Calculated properties

CaNi$_2$Ga (P6$_3$/mmc, No. 194), (10-10)-oriented surface, 3.5 Å thick film by GGA-PBEsol => calculated VBM–CBM gap 0.00 eV
FeIr$_2$Pd (R-3m, No. 166) by GGA-PBEsol => C$_{12}$ 186.1 GPa, C$_{13}$ 149.5 GPa, C$_{33}$ 509.7 GPa, C$_{44}$ 116.5 GPa, largest single-site spin moment (m$_{max}$) 2.231 μ_B, ν$_{VRH}$ 0.278
Ca$_2$Cu$_4$GaSi$_3$ (P-4m2, No. 115) by HSE => average DOS within approximately ±0.4 eV of the Fermi level 0.338 states/eV per atom
Nb$_3$CN$_2$ (Immm, No. 71), (001)-oriented surface, 14.1 Å thick film by r²SCAN => surface energy γ 2.00 J m⁻²